Calculated properties

Crystal & System & Method & Remark & Result \\
\hline
bcc Mo(110) with one adsorbed Cl atom per cell & 112 Å² surface cell & LAK + Boltzmann transport & the same calculation in r2SCAN missed its lab check & diffuseness 1 - p of electron scattering (share of drift momentum lost, 0 if specular) 0.279; added resistivity times thickness per surface of a thick film (averaged over current directions) 3.03 μΩ cm nm; added resistivity times thickness per surface of a thick film (current along [001]) 3.51 μΩ cm nm; added resistivity times thickness per surface of a thick film (current along [1-10]) 2.56 μΩ cm nm; diffuse-scattering cross-section per defect 20.8 Å²; rise in resistivity times thickness over the clean surface's, scaled to one defect per nm² 2.27 μΩ cm nm \\
CsCl-type NiAl(110) + 7.5 H/nm² (random deposition, annealed) & mean of 2 realizations, slab cross-section 93 Å² & LAK + Boltzmann transport & the same calculation in r2SCAN missed its lab check on pure metals; the samples are probably one ordered structure & diffuseness 1 - p of electron scattering (share of drift momentum lost, 0 if specular) 0.786; added resistivity times thickness per surface of a thick film (averaged over current directions) 10.94 μΩ cm nm; added resistivity times thickness per surface of a thick film (current along [001]) 7.85 μΩ cm nm; added resistivity times thickness per surface of a thick film (current along [1-10]) 14.03 μΩ cm nm \\
bcc W(110) surface with randomly deposited N at a coverage of 7.9 atoms/nm² after annealing & mean of 2 realizations, slab cross-section 114 Å² & r²SCAN + Boltzmann transport & this method missed its lab check & diffuseness 1 - p of electron scattering (share of drift momentum lost, 0 if specular) 0.598; added resistivity times thickness per surface of a thick film (averaged over current directions) 8.69 μΩ cm nm; added resistivity times thickness per surface of a thick film (current along [001]) 11.48 μΩ cm nm; added resistivity times thickness per surface of a thick film (current along [1-10]) 5.91 μΩ cm nm \\
ideal flat Si-terminated NiSi(001) surface in the MnP-type phase, free of adsorbates & (Ni) subsurface layer 0.59 Å below the top layer as cut, in-plane cell area 103 Å² & PBEsol + Boltzmann transport & the same calculation in r2SCAN missed its lab check on pure metals; the bare face reconstructs in this cell & diffuseness 1 - p of electron scattering (share of drift momentum lost, 0 if specular) 0.422; added resistivity times thickness per surface of a thick film (averaged over current directions) 7.33 μΩ cm nm; added resistivity times thickness per surface of a thick film (current along [010]) 8.67 μΩ cm nm; added resistivity times thickness per surface of a thick film (current along [100]) 6.01 μΩ cm nm; diffuseness 1 - p of electron scattering (share of drift momentum lost, 0 if specular) (before relaxation) 0.201; added resistivity times thickness per surface of a thick film (if it were fully diffuse) 17.35 μΩ cm nm \\
Si-terminated C54 TiSi2(010) with one adsorbed F atom per cell & cut with its top layer 0.72 Å above the next (Ti) layer, 163 Å² surface cell, with a the shortest axis and c the longest & PBEsol + Boltzmann transport & the same calculation in r2SCAN missed its lab check on pure metals; the bare face reconstructs in this cell & diffuseness 1 - p of electron scattering (share of drift momentum lost, 0 if specular) 0.506; added resistivity times thickness per surface of a thick film (averaged over current directions) 9.80 μΩ cm nm; added resistivity times thickness per surface of a thick film (current along [100]) 6.89 μΩ cm nm; added resistivity times thickness per surface of a thick film (current along [001]) 12.85 μΩ cm nm; diffuse-scattering cross-section per defect 13.7 Å²; rise in resistivity times thickness over the clean surface's, scaled to one defect per nm² 2.65 μΩ cm nm \\
fcc Cu(111) with one substitutional Sn atom per cell in its top layer & 89 Å² surface cell & r²SCAN + Boltzmann transport & this method missed its lab check & diffuseness 1 - p of electron scattering (share of drift momentum lost, 0 if specular) 0.454; added resistivity times thickness per surface of a thick film 5.30 μΩ cm nm; diffuse-scattering cross-section per defect 22.6 Å²; rise in resistivity times thickness over the clean surface's, scaled to one defect per nm² 2.64 μΩ cm nm \\
θ-CuAl$_{2}$(001) (Al-terminated) with one O_ads per cell & 144 Å² surface supercell & PBEsol + Boltzmann transport & the same calculation in r2SCAN missed its lab check on pure metals & diffuseness 1 - p of electron scattering (share of drift momentum lost, 0 if specular) 0.326; added resistivity times thickness per surface of a thick film 6.19 μΩ cm nm; diffuse-scattering cross-section per defect 22.1 Å²; rise in resistivity times thickness over the clean surface's, scaled to one defect per nm² 4.20 μΩ cm nm \\
Pd/Si-terminated Fe2P-type Pd2Si(0001) with one adsorbed Cl atom per cell & cut with its top layer 1.75 Å above the next (Pd/Si) layer, termination variant 1, 145 Å² surface cell & LAK + Boltzmann transport & the same calculation in r2SCAN missed its lab check on pure metals & diffuseness 1 - p of electron scattering (share of drift momentum lost, 0 if specular) 0.282; added resistivity times thickness per surface of a thick film 13.57 μΩ cm nm; diffuse-scattering cross-section per defect 32.5 Å²; rise in resistivity times thickness over the clean surface's, scaled to one defect per nm² 15.62 μΩ cm nm \\